Computed values

1. the gas-phase dissociative electron attachment e⁻ + WSCl4 → WSCl3⁻ + Cl: PBE0-D3(BJ)//ωB97X-D3(BJ) (remark: not checked against measurements) thermochemical threshold energy at 0 K 0.48 eV
2. gas-phase electron-impact dissociative ionization Ir(SiH3) + e⁻ → SiH3⁺ + Ir + 2e⁻: ωB97M-V//ωB97X-D3(BJ) (remark: not checked against measurements) thermochemical threshold energy at 0 K 11.01 eV
3. gas-phase dissociative ionization e⁻ + AlEt2Cl → AlEtCl + C2H5⁺ + 2 e⁻: B2GP-PLYP-D3(BJ)//ωB97X-D3(BJ) (remark: not checked against measurements) thermochemical threshold energy at 0 K 11.28 eV
4. the gas-phase ion-pair formation e⁻ + IrHCl3 → IrCl3⁺ + H⁻ + e⁻: B2GP-PLYP-D3(BJ)//ωB97X-D3(BJ) (remark: not checked against measurements; a ground state's spin is unsure) thermochemical threshold energy at 0 K 11.39 eV
5. gas-phase ion-pair formation e⁻ + Hf(MeCp) → Hf⁺ + MeCp⁻ + e⁻: B2GP-PLYP-D3(BJ)//ωB97X-D3(BJ) (remark: not checked against measurements; spin-contaminated; an atom's spin-orbit lowering may be too small) thermochemical threshold energy at 0 K 9.11 eV
6. fragmentation of an isolated BH2(CO) molecule into BH2⁻ and CO upon electron attachment: CCSD(T)//ωB97X-D3(BJ) (remark: not checked against measurements; a ground state's spin is unsure) thermochemical threshold energy at 0 K 1.83 eV
7. electron-impact ion-pair formation from gas-phase CF3OCHF2 producing CHF2O⁻ and CF3⁺, parent molecule: difluoromethyl trifluoromethyl ether: B2GP-PLYP-D3(BJ)//ωB97X-D3(BJ) (remark: not checked against measurements) thermochemical threshold energy at 0 K 9.67 eV
8. the gas-phase dissociative electron attachment e⁻ + SiHMeCl2 → SiHCl2 + CH3⁻: ωB97M-V//ωB97X-D3(BJ) (remark: not checked against measurements) thermochemical threshold energy at 0 K 3.96 eV
9. gas-phase dissociative ionization e⁻ + Hf(OMe)4(PH3) → Hf(OMe)4 + PH3⁺ + 2 e⁻: r2SCAN-D4//ωB97X-D3(BJ) (remark: not checked against measurements) thermochemical threshold energy at 0 K 9.79 eV
10. electron-impact fragmentation of CClBr2I gas into the cation CClBrI⁺ and the atomic anion Br⁻: PBE0-D3(BJ)//ωB97X-D3(BJ) (remark: not checked against measurements) thermochemical threshold energy at 0 K 6.63 eV
11. dissociative ionization of gaseous TaOBr2 into TaOBr + Br⁺ + 2 e⁻ by electron impact: r2SCAN-D4//ωB97X-D3(BJ) (remark: not checked against measurements; a ground state's spin is unsure) thermochemical threshold energy at 0 K 16.47 eV
12. gas-phase dissociative electron attachment e⁻ + SbEtCl2 → SbEtCl + Cl⁻: PBE0-D3(BJ)//ωB97X-D3(BJ) (remark: not checked against measurements) thermochemical threshold energy at 0 K -0.05 eV